Simulation summary

At the r²SCAN+rVV10 level, SrCuBi2 in P4/nmm shows a volume-normalised absorption cross-section of a small spherical particle in water over 400–700 nm of 22 μm²/μm³ and a volume-normalised absorption cross-section of a small spherical particle in water over 700–1350 nm of 6.8 μm²/μm³.